DFT results

[r²SCAN] Al at the Σ17 (410)[001] symmetric tilt grain boundary in fcc Cu, solute concentration per unit boundary area: 1.26 nm⁻² (remark: this method missed its lab check): segregation energy from its most stable site in bulk Cu (negative if bound) (most stable site) = -0.16 eV